{"formula": "YAl(BO₃)₂ (10-14)", "sg": "R-3", "xc": "G0W0 from r²SCAN, with the vacuum from r²SCAN", "IP (G0W0, most stable surface) [eV]": 9.22, "electron affinity χ of the lowest-energy surface from G_0W_0 [eV]": 0.41}
{"formula": "RbAt (110)", "sg": "Pm-3m", "xc": "band alignment in G0W0 (on r²SCAN's bands)", "IP (G0W0, most stable surface) [eV]": 6.56, "electron affinity χ of the lowest-energy surface from G_0W_0 [eV]": 1.82}
{"formula": "Ba₁₂Ga₃AlTe₂O₂₄ (010)", "sg": "Cmmm", "xc": "band alignment in G0W0 (on r²SCAN's bands)", "IP (G0W0, most stable surface) [eV]": 4.36, "EA (G0W0) [eV]": 0.05}
{"formula": "MgB₇ (010)", "sg": "Imma", "xc": "band alignment in G0W0 (on r²SCAN's bands)", "remark": "from the mean of two faces 0.5 eV apart", "IP (G0W0, most stable surface) [eV]": 5.29, "EA (G0W0) [eV]": 3.02}